First-principles data

crystal; symmetry; case; theory; remark; result; experiment
PdCrO4; No. 109; (110) surface, 4.5 Å thick film; DFT-PBEsol; -; calculated E_gap 0.7 eV; -
Pd8SbSe2; No. 12; -; DFT-r2SCAN; -; shortest interatomic distance d_min 2.471 angstrom; -
CsGeSbBr6; P312; (11-20) surface, 10.8 Å film; DFT-r2SCAN; -; calculated E_gap 2.6 eV; -
ScZrTiNbC4; No. 74; -; mBEEF; doubtful: it includes the strain energy of another functional's geometry; formation enthalpy -0.8 eV atom⁻¹; -
Pt6AuCu5; No. 71; -; DFT-PBEsol; -; Debye characteristic temperature from elastic data 267.6 K; -
NaH3PNO3; No. 173; calcium substituting for sodium, site fraction 1/6; DFT-HSE06; -; "calculated maximum gap around the Fermi energy 6.590 eV; calculated energy gap between occupied and unoccupied states 0.000 eV"; -
Ca4PAsBr2; No. 10; chlorine substituting for bromine (site 2 of 2), site fraction 1/8; DFT-r2SCAN; -; "calculated maximum gap around the Fermi energy 1.767 eV; calculated energy gap between occupied and unoccupied states 1.767 eV"; -
ordered CdSe0.5Te0.5; No. 31; (100) surface, 6.7 Å thick film; HSE06@PBE; -; calculated E_gap 2.2 eV; -
SnGe6Se3Te4; Cm; neutral Ge vacancy (site 4 of 6), 42-atom cell; rVV10; -; "calculated maximum gap around the Fermi energy 0.469 eV; calculated energy gap between occupied and unoccupied states 0.000 eV"; -
B8 MgTe; -; gold substituting for magnesium, site fraction 1/24; DFT-HSE06; -; "calculated maximum gap around the Fermi energy 1.130 eV; calculated energy gap between occupied and unoccupied states 0.000 eV"; undoped MgTe (phase not stated): band gap = 3.49 eV
CrPt6Sb; No. 123; neutral chromium on the antimony site, supercell of 32 atoms; DFT-HSE06; -; "density of states N(E) averaged over approximately EF ± 0.4 eV 0.445 states/eV per atom; spin polarization around the Fermi energy 6.08 %; M_tot per cell 22.43 Bohr magnetons; highest spin magnetic moment among all atomic sites 3.402 Bohr magnetons"; -
K3WS4; No. 217; (001) surface, 7.6 Å thick film; WC; doubtful; density of states N(E) averaged over approximately EF ± 0.2 eV 0.685 states/eV per atom; -